Calculated properties

Si, platinum–carbon complex (Pt_{Si}–C_{Si}), charge -1, spin 1/2, about Cs symmetry, nucleus: Si with 3 Si at 2.37 Å and 1 Pt at 2.40 Å, 2.4 Å from the atom with the most spin by r2SCAN on HSE06 geometries (remark: rough, as it's sensitive to the k-mesh; the isotropic part lacks core polarization) -> ²⁹Si Fermi contact term -175 MHz, anisotropic part b of the silicon-29 hyperfine interaction (where A∥ = a + 2b) -18.1 MHz